H2O2 adsorbed on bare Pt(111), coverage 0.94 per nm², intact | r2SCAN+rVV10 (remark: at best metastable, as a reacted form is lower in r2SCAN+rVV10) | min. d(O–Pt), adsorbate O to surface Pt 2.28 Å | largest Δr(O–H) upon adsorption 0.021 Å | maximum adsorption-induced O–O bond length change 0.002 Å